{"compound": "PtPb2", "space_group": "Pa-3", "method": "a learned potential, harmonic, on a structure that the potential relaxed and DFT didn't", "lowest optical phonon at Γ (negative if imaginary) by a learned potential [cm⁻¹]": 26, "highest phonon at Γ without the LO shift by a learned potential [cm⁻¹]": 143, "lowest phonon among the waves that double the cell (negative if imaginary) by a learned potential [cm⁻¹]": 22, "most imaginary phonon (negative, or 0 if there is none) by a learned potential [cm⁻¹]": 0, "top of the phonon spectrum by a learned potential [cm⁻¹]": 143, "mean phonon frequency by a learned potential [cm⁻¹]": 83}
{"compound": "ZrAsTe", "space_group": "P4/nmm", "method": "PET-MAD, harmonic (on a structure that the potential relaxed and DFT didn't)", "lowest optical phonon at Γ (negative if imaginary) by a learned potential [cm⁻¹]": 58, "highest phonon at Γ without the LO shift by a learned potential [cm⁻¹]": 226, "lowest phonon among the waves that double the cell (negative if imaginary) by a learned potential [cm⁻¹]": 17, "most imaginary phonon (negative, or 0 if there is none) by a learned potential [cm⁻¹]": 0, "top of the phonon spectrum by a learned potential [cm⁻¹]": 229, "mean phonon frequency by a learned potential [cm⁻¹]": 137}
{"compound": "Na5GeP3O12", "space_group": "R32", "method": "PET-MAD, harmonic, on a structure that the potential relaxed and DFT didn't", "lowest optical phonon at Γ (negative if imaginary) by a learned potential [cm⁻¹]": 59, "highest phonon at Γ without the LO shift by a learned potential [cm⁻¹]": 1153, "lowest phonon among the waves that double the cell (negative if imaginary) by a learned potential [cm⁻¹]": 14, "most imaginary phonon (negative, or 0 if there is none) by a learned potential [cm⁻¹]": 0, "top of the phonon spectrum by a learned potential [cm⁻¹]": 1170, "mean phonon frequency by a learned potential [cm⁻¹]": 430}
{"compound": "Ni2Po2Br", "space_group": "R-3m", "method": "PET-MAD, harmonic, on a structure that the potential relaxed and DFT didn't", "lowest optical phonon at Γ (negative if imaginary) by a learned potential [cm⁻¹]": 45, "highest phonon at Γ without the LO shift by a learned potential [cm⁻¹]": 232, "lowest phonon among the waves that double the cell (negative if imaginary) by a learned potential [cm⁻¹]": -37, "most imaginary phonon (negative, or 0 if there is none) by a learned potential [cm⁻¹]": -37, "top of the phonon spectrum by a learned potential [cm⁻¹]": 244}
{"compound": "NaLi3S2O8", "space_group": "P-3", "method": "a learned potential, harmonic, on a structure that the potential relaxed and DFT didn't", "lowest optical phonon at Γ (negative if imaginary) by a learned potential [cm⁻¹]": 67, "highest phonon at Γ without the LO shift by a learned potential [cm⁻¹]": 1232, "lowest phonon among the waves that double the cell (negative if imaginary) by a learned potential [cm⁻¹]": 37, "most imaginary phonon (negative, or 0 if there is none) by a learned potential [cm⁻¹]": 0, "top of the phonon spectrum by a learned potential [cm⁻¹]": 1304, "mean phonon frequency by a learned potential [cm⁻¹]": 484}
{"compound": "KNa2B3O6", "space_group": "C2/c", "system": "element: Na", "method": "a learned potential, harmonic, on a structure that the potential relaxed and DFT didn't", "lowest optical phonon at Γ (negative if imaginary) by a learned potential [cm⁻¹]": 74, "highest phonon at Γ without the LO shift by a learned potential [cm⁻¹]": 1576, "lowest phonon among the waves that double the cell (negative if imaginary) by a learned potential [cm⁻¹]": 17, "most imaginary phonon (negative, or 0 if there is none) by a learned potential [cm⁻¹]": 0, "top of the phonon spectrum by a learned potential [cm⁻¹]": 1582, "mean phonon frequency by a learned potential [cm⁻¹]": 524}
{"compound": "CuTe2", "space_group": "P-3m1", "method": "a learned potential, harmonic, on a structure that the potential relaxed and DFT didn't", "lowest optical phonon at Γ (negative if imaginary) by a learned potential [cm⁻¹]": -33, "highest phonon at Γ without the LO shift by a learned potential [cm⁻¹]": 170, "lowest phonon among the waves that double the cell (negative if imaginary) by a learned potential [cm⁻¹]": 19, "most imaginary phonon (negative, or 0 if there is none) by a learned potential [cm⁻¹]": -33, "top of the phonon spectrum by a learned potential [cm⁻¹]": 175}
{"compound": "TaNiH3", "space_group": "Cmcm", "system": "element: H", "method": "a learned potential, harmonic, on a structure that the potential relaxed and DFT didn't", "lowest optical phonon at Γ (negative if imaginary) by a learned potential [cm⁻¹]": 102, "highest phonon at Γ without the LO shift by a learned potential [cm⁻¹]": 1389, "lowest phonon among the waves that double the cell (negative if imaginary) by a learned potential [cm⁻¹]": 58, "most imaginary phonon (negative, or 0 if there is none) by a learned potential [cm⁻¹]": 0, "top of the phonon spectrum by a learned potential [cm⁻¹]": 1427, "mean phonon frequency by a learned potential [cm⁻¹]": 734}